Calculated properties

At the r2SCAN level, the Σ67 (776)[1-10] symmetric tilt grain boundary in bcc Mo shows a min. Mo-Mo interatomic distance, d_min of 2.40 Å.